Simulation summary

pair of neutral Ca and Ba atoms in vacuum, lowest electronic state found, relative to the separate atoms by scalar-relativistic CCSD(T) (remark: not checked against measurements) -> interatomic potential energy U(r) at r = 0.4 Å 3464.5 eV, interatomic potential energy U(r) at r = 0.45 Å 2532.3 eV, interatomic potential energy U(r) at r = 0.5 Å 1884.8 eV, interatomic potential energy U(r) at r = 0.7 Å 639.7 eV, interatomic potential energy U(r) at r = 0.8 Å 414.0 eV, interatomic potential energy U(r) at r = 0.9 Å 281.2 eV
pair of neutral Ne and Tl atoms in vacuum, lowest electronic state found, relative to the separate atoms by scalar-relativistic MP2 (remark: not checked against measurements) -> interatomic potential energy U(r) at r = 0.25 Å 7797.7 eV, interatomic potential energy U(r) at r = 0.3 Å 5011.8 eV, interatomic potential energy U(r) at r = 0.35 Å 3383.9 eV, interatomic potential energy U(r) at r = 0.4 Å 2376.2 eV, interatomic potential energy U(r) at r = 0.45 Å 1711.6 eV, interatomic potential energy U(r) at r = 0.5 Å 1252.9 eV